First-principles data

Q: What does r2SCAN meta-GGA give for the (0001) surface of VIr3 (P6_3/mmc) (film thickness 8.6 Å)?
A: The mean distance to the nearest neighbour is 2.572 Å, the distance between the film's outermost nuclei is 6.395 Å and the shortest distance between two atoms is 2.562 Å.

Q: What does r2SCAN meta-GGA give for the (110) surface of Rb2Cu2HfTe4 (C2/m) (11.9 Å film)?
A: The mean distance to the nearest neighbour is 2.815 Å, the distance between the film's outermost nuclei is 11.86 Å and the shortest distance between two atoms is 2.511 Å.

Q: What does r2SCAN meta-GGA give for the (110) surface of Ir3Pt (P4/mmm) (film thickness 9.6 Å)?
A: The mean distance to the nearest neighbour is 2.652 Å, the distance between the film's outermost nuclei is 7.694 Å and the shortest distance between two atoms is 2.605 Å.

Q: What does GGA-PBEsol give for a (100) film of HfGe2 (about 8 Å thick, with Si for the outermost Ge)?
A: The mean distance to the nearest neighbour is 2.601 Å, the height between the outermost atoms is 6.056 Å and the distance from a replaced site to the nearest atom of the rest of the film is 2.777 Å.

Task: estimate the GGA-PBEsol result for a (101) film of HfTiSi (about 10 Å thick (on the ordered crystal's own axes), with Zr for the outermost Ti).
Answer: mean distance to the nearest neighbour 2.653 Å, height between the outermost atoms 8.965 Å and distance from a replaced site to the nearest atom of the rest of the film 2.690 Å

Task: estimate the GGA-PBEsol result for the (11-20) surface of Ir2RhCo3 (P3m1) (film thickness 7.9 Å).
Answer: mean distance to the nearest neighbour 2.427 Å, distance between the film's outermost nuclei 6.527 Å and shortest distance between two atoms 2.302 Å

Task: estimate the r2SCAN meta-GGA result for the (11-20) surface of Ag4CuIn3 (P3m1) (film thickness 7.7 Å).
Answer: mean distance to the nearest neighbour 2.724 Å, distance between the film's outermost nuclei 6.793 Å and shortest distance between two atoms 2.414 Å

Q: What does r2SCAN meta-GGA give for the (11-20) surface of Zr2TiN (P6_3/mmc) (film thickness 7.9 Å)?
A: The mean distance to the nearest neighbour is 2.332 Å, the distance between the film's outermost nuclei is 6.421 Å and the shortest distance between two atoms is 2.091 Å.

Q: What does r2SCAN+rVV10 give for an atomically thin sheet of Mg2MnCl6 (C2/m) (2 layers thick)?
A: The mean distance to the nearest neighbour is 2.504 Å, the height between the outermost atoms is 8.620 Å and the mean spacing of the layers is 5.845 Å.

Task: estimate the r2SCAN meta-GGA result for the (11-20) surface of Ca4PdAu2Ag (R-3m) (film thickness 7.6 Å).
Answer: mean distance to the nearest neighbour 2.963 Å, distance between the film's outermost nuclei 5.238 Å and shortest distance between two atoms 2.869 Å

Q: What does GGA-PBEsol give for the (10-10) surface of Li3NdBi2 (P-3m1) (film thickness 8.1 Å)?
A: The mean distance to the nearest neighbour is 2.848 Å, the distance between the film's outermost nuclei is 7.168 Å and the shortest distance between two atoms is 2.718 Å.

Q: What does r2SCAN meta-GGA give for the (010) surface of Hf6In5Sb (Cmmm) (19.8 Å film)?
A: The mean distance to the nearest neighbour is 3.056 Å, the distance between the film's outermost nuclei is 18.51 Å and the shortest distance between two atoms is 2.988 Å.

Task: estimate the r2SCAN meta-GGA result for the (11-20) surface of FrOsF6 (R-3) (film thickness 4.0 Å).
Answer: mean distance to the nearest neighbour 2.045 Å, distance between the film's outermost nuclei 2.925 Å and shortest distance between two atoms 1.886 Å

Task: estimate the GGA-PBEsol result for the (100) surface of CeTiGe (P4/nmm) (10.0 Å film).
Answer: mean distance to the nearest neighbour 2.748 Å, distance between the film's outermost nuclei 8.106 Å and shortest distance between two atoms 2.597 Å

Task: estimate the GGA-PBEsol result for a (110)-oriented film of Ti2WRh (thickness of about 9 Å, with substitution of the outermost Ti by Cr).
Answer: mean distance to the nearest neighbour 2.487 Å, height between the outermost atoms 6.442 Å and distance from a replaced site to the nearest atom of the rest of the film 2.416 Å

Task: estimate the HSE06 hybrid DFT result for the (100) surface of SrTe2 (I4/mcm) (film thickness 3.5 Å).
Answer: mean distance to the nearest neighbour 2.975 Å, distance between the film's outermost nuclei 1.765 Å and shortest distance between two atoms 2.789 Å

Task: estimate the r2SCAN meta-GGA result for the (100) surface of TiMoVO6 (P42nm) (4.7 Å film).
Answer: mean distance to the nearest neighbour 1.836 Å, distance between the film's outermost nuclei 4.700 Å and shortest distance between two atoms 1.804 Å

Task: estimate the r2SCAN meta-GGA result for the (110) surface of CaIr2Sn2 (P4/nmm) (film thickness 4.4 Å).
Answer: mean distance to the nearest neighbour 2.670 Å, distance between the film's outermost nuclei 3.660 Å and shortest distance between two atoms 2.442 Å

Q: What does r2SCAN meta-GGA give for the (110) surface of BeSnSb2 (I-42d) (14.9 Å film)?
A: The mean distance to the nearest neighbour is 2.539 Å, the distance between the film's outermost nuclei is 13.53 Å and the shortest distance between two atoms is 2.409 Å.

Q: What does GGA-PBEsol give for the (11-20) surface of GaAl5 (P-6m2) (film thickness 8.5 Å)?
A: The mean distance to the nearest neighbour is 2.723 Å, the distance between the film's outermost nuclei is 7.009 Å and the shortest distance between two atoms is 2.665 Å.

Task: estimate the GGA-PBEsol result for the (010) surface of TaMn2B4 (Immm) (film thickness 7.8 Å).
Answer: mean distance to the nearest neighbour 1.949 Å, distance between the film's outermost nuclei 6.234 Å and shortest distance between two atoms 1.751 Å

Task: estimate the r2SCAN meta-GGA result for the (001) surface of Ti3Cr2N5 (Immm) (film thickness 21.9 Å).
Answer: mean distance to the nearest neighbour 2.064 Å, distance between the film's outermost nuclei 20.74 Å and shortest distance between two atoms 1.982 Å

Q: What does r2SCAN meta-GGA give for the (111) surface of Sc6Si2C (Fm-3m) (10.0 Å film)?
A: The mean distance to the nearest neighbour is 2.372 Å, the distance between the film's outermost nuclei is 7.744 Å and the shortest distance between two atoms is 2.171 Å.

Q: What does r2SCAN meta-GGA give for the (110) surface of TiNi4 (I4/m) (film thickness 15.9 Å)?
A: The mean distance to the nearest neighbour is 2.435 Å, the distance between the film's outermost nuclei is 14.84 Å and the shortest distance between two atoms is 2.392 Å.

Q: What does r2SCAN meta-GGA give for the (110) surface of RuCoGa2 (Fm-3m) (6.2 Å film)?
A: The mean distance to the nearest neighbour is 2.509 Å, the distance between the film's outermost nuclei is 4.377 Å and the shortest distance between two atoms is 2.478 Å.

Q: What does r2SCAN meta-GGA give for the (001) surface of HfCoGe (Pnma) (film thickness 7.1 Å)?
A: The mean distance to the nearest neighbour is 2.418 Å, the distance between the film's outermost nuclei is 5.819 Å and the shortest distance between two atoms is 2.341 Å.

Task: estimate the r2SCAN meta-GGA result for the (11-20) surface of Fe2Co2Ni (R3m) (film thickness 4.9 Å).
Answer: mean distance to the nearest neighbour 2.352 Å, distance between the film's outermost nuclei 3.936 Å and shortest distance between two atoms 2.311 Å

Q: What does GGA-PBEsol give for the (110) surface of Nb2MoCo (Fm-3m) (film thickness 6.6 Å)?
A: The mean distance to the nearest neighbour is 2.621 Å, the distance between the film's outermost nuclei is 4.365 Å and the shortest distance between two atoms is 2.534 Å.

Task: estimate the GGA-PBEsol result for the (100) surface of Co2NiCu (I-4m2) (7.0 Å film).
Answer: mean distance to the nearest neighbour 2.394 Å, distance between the film's outermost nuclei 5.376 Å and shortest distance between two atoms 2.363 Å

Task: estimate the r2SCAN meta-GGA result for the (110) surface of NbRh (Pmma) (film thickness 5.1 Å).
Answer: mean distance to the nearest neighbour 2.540 Å, distance between the film's outermost nuclei 4.154 Å and shortest distance between two atoms 2.454 Å

Task: estimate the r2SCAN meta-GGA result for the (11-20) surface of SnHgS2 (R-3m) (7.3 Å film).
Answer: mean distance to the nearest neighbour 2.685 Å, distance between the film's outermost nuclei 7.138 Å and shortest distance between two atoms 2.406 Å

Task: estimate the r2SCAN meta-GGA result for the (10-10) surface of ZrTaAlC (P6_3mc) (film thickness 5.5 Å).
Answer: mean distance to the nearest neighbour 2.313 Å, distance between the film's outermost nuclei 5.625 Å and shortest distance between two atoms 2.106 Å